Simulation summary

r2SCAN meta-GGA gives a (100)-oriented AlNi surface (C2/m, no. 12) (d_slab = 16.0 Å) a DOS within ~0.2 eV of EF of 0.547 states/eV per atom.
r2SCAN meta-GGA gives a (110)-oriented slab of Li (~10 Å thick, outermost Li replaced by Na) a DOS within ~0.2 eV of EF of 0.465 states/eV per atom.
DFT (PBE) gives InMg5 (P-62m, no. 189) (remark: doubtful) a DOS within ~0.2 eV of EF of 0.447 states/eV per atom.
r2SCAN meta-GGA predicts that a (010)-oriented Ni2MnScP2 surface (Pmc2_1, no. 26) (d_slab = 20.6 Å) has a DOS within ~0.2 eV of EF of 0.428 states/eV per atom, an electron spin polarization in an energy window around EF of 26.01 % and a maximum local spin moment of 3.549 μ_B.